Simulation summary

CaZnF$_{5}$ [C2/c] | r²SCAN | Debye temperature from elastic wave velocities 374.1 K
CdCu$_{2}$ZnO$_{4}$ [P$\bar{4}$2m] | MACE-MPA-0 (machine-learned potential) | Debye temperature from elastic wave velocities 308.4 K
NaZn$_{2}$GaO$_{4}$ [I$\bar{4}$2m] | WC | Debye temperature from elastic wave velocities 348.5 K
TiNbRu2 [P4/mmm] | PBEsol | Debye temperature from elastic wave velocities 378.6 K
W$_{4}$C$_{3}$ [Cmmm] | PBEsol | Debye temperature from elastic wave velocities 530.1 K
YZrZn$_{2}$ [Fm$\bar{3}$m] | PBEsol | Debye temperature from elastic wave velocities 281.2 K
Na$_{2}$ZnSnCl$_{6}$ [R3] | PBEsol | Debye temperature from elastic wave velocities 202.4 K
Sr2Cd2In6O12Te [Fmm2] | PBEsol | Debye temperature from elastic wave velocities 161.3 K
Ag$_{2}$PbTe$_{3}$ [Imm2] | LDA | Debye temperature from elastic wave velocities 135.5 K
MgNbGa$_{2}$ [P4/mmm] | PBEsol | Debye temperature from elastic wave velocities 387.2 K
Mg4Se3Te [Cm] | MACE-MPA-0 (machine-learned potential) | Debye temperature from elastic wave velocities 239.1 K
V$_{3}$Ru$_{2}$Ir [C2/m] | PBEsol | Debye temperature from elastic wave velocities 364.5 K
SrCoO$_{6}$Cl [P312] | PBEsol | Debye temperature from elastic wave velocities 539.3 K
SrMgAsBr [P4/nmm] | PBEsol | Debye temperature from elastic wave velocities 216.8 K
MgLaAuP2 [P3m1] | LDA | Debye temperature from elastic wave velocities 306.0 K
Cr$_{2}$Ga [I4/mmm] | HSE06 | Debye temperature from elastic wave velocities 581.6 K
Y$_{3}$FeSb [Pm$\bar{3}$m] | HSE06 | Debye temperature from elastic wave velocities 243.9 K
AgSnCl$_{3}$ [P1] | PBEsol | Debye temperature from elastic wave velocities 95.51 K
Al4NP2As [P-4m2] | PBEsol | Debye temperature from elastic wave velocities 511.4 K
ScGa$_{2}$N$_{3}$ [Imm2] | PBEsol | Debye temperature from elastic wave velocities 508.1 K
LaGaSe2 [R-3m] | PBEsol | Debye temperature from elastic wave velocities 217.4 K
PtAlSi [F$\bar{4}$3m] | PBEsol | Debye temperature from elastic wave velocities 286.9 K
Mg$_{2}$CdZnSe$_{4}$ [P$\bar{4}$2m] | PBEsol+U | Debye temperature from elastic wave velocities 225.7 K
Nb4Ru [R-3m] | HSE06 | Debye temperature from elastic wave velocities 371.9 K [measured: Nb0.8Ru0.2 (alloy, Im-3m): Debye temperature = 330 K]